First-principles data

Task: estimate the r2SCAN+rVV10 result for a random alloy of Cu2Ge0.733Sn0.267Te3 (Imm2).
Answer: mixing energy 1.7 meV atom⁻¹, interaction parameter of mixing Ω_mix 0.052 eV per shared site, density ρ 6.13 g cm⁻³ and excess volume relative to Vegard's law 0.0 %

Task: estimate the r2SCAN meta-GGA result for an isolated Sc solute atom in YSi₂ (P6/mmm, No. 191) (remark: it replaces Y).
Answer: heat of solution ΔH_sol at the solubility limit 0.50 eV and relaxation volume ΔV_rel -5.8 Å³ per solute atom

Q: What does r2SCAN meta-GGA give for a (0001)-oriented surface of Ta₄Nb₃ (R3̄m, No. 166) (outermost layer Nb, subsurface Ta, Ta, Nb and Ta)?
A: The surface energy per unit area is 2.6 J/m².

Task: estimate the r2SCAN+rVV10 result for a self-trapped hole in PNF2 (Cmc21).
Answer: self-trapping energy E_ST 0.67 eV, level energy relative to the VBM (E − E_VBM) 1.77 eV and lattice distortion energy 1.10 eV

Q: What does r2SCAN with HSE06 band edges give for Y vacancy in YNbO4 (C2/m) (in the growth that favours it most) (remark: By its imaginary polar vibration the perfect crystal would distort at 0 K, and these numbers are for the undistorted form)?
A: The defect formation energy at the valence band maximum (q = +2) is 1.53 eV, the defect formation energy at the valence band maximum (q = +1) is 2.89 eV, the defect formation energy at the valence band maximum (q = 0) is 4.69 eV, the defect formation energy at the valence band maximum (q = -1) is 7.25 eV and the defect formation energy at the valence band maximum (q = -3) is 9.67 eV.

Task: estimate the HSE06 hybrid DFT result for a (001)-oriented surface of ordered Mg₀.₂Cd₀.₈Te (I4̄m2, No. 119) (outermost layer a half-occupied layer of Cd, subsurface Te, Cd, Te and Mg, from the bulk band edges).
Answer: ionization energy 5.6 eV

Task: estimate the r2SCAN meta-GGA result for a configurationally random alloy of Zr₀.₅Y₀.₅B₁₂ (Fm3̄m, No. 225).
Answer: ΔH_f -0.2 eV per atom

Q: What does r2SCAN meta-GGA give for a (112̄6)-oriented surface of rhombohedral Cr₂Se₃ (R3̄, No. 148) (outermost layer 3 Se, subsurface Cr)?
A: The workfunction is 5.3 eV.

Task: estimate the r2SCAN+rVV10 result for a configurationally random alloy of Ga₀.₂₅In₀.₇₅Se (R3m, No. 160).
Answer: mean nearest-neighbour In–In distance 2.77 Å, average nearest-neighbor distance d(In–Ga) 2.63 Å, average nearest-neighbor distance d(In–Se) 2.64 Å, mean nearest-neighbour Ga–Ga distance 2.48 Å and average nearest-neighbor distance d(Ga–Se) 2.47 Å

Task: estimate the r2SCAN meta-GGA result for the (10-11) surface of C14 Laves phase TiFe2 (P63/mmc) (ending in Ti over 2 Fe and, on the other side, ending in TiFe over Fe).
Answer: average surface energy 2.66 J/m² and mean surface stress (f_xx + f_yy)/2 (tension positive) 1.3 N/m

Task: estimate the r2SCAN meta-GGA result for a (001)-oriented surface of MgRuO₄ (P2/c, No. 13) (outermost layer a half-occupied layer of O, subsurface a half-occupied layer of O, O, MgRu, O, O, O and O).
Answer: workfunction 6.1 eV

Task: estimate the HSE06 hybrid DFT result for Ni on In's site in CaIn2O4 (Fd-3m).
Answer: (1+/0) donor level above the valence band 1.27 eV, (1+/0) donor level below the conduction band 2.30 eV, (0/1−) acceptor level above the valence band 1.77 eV and (0/1−) acceptor level below the conduction band 1.79 eV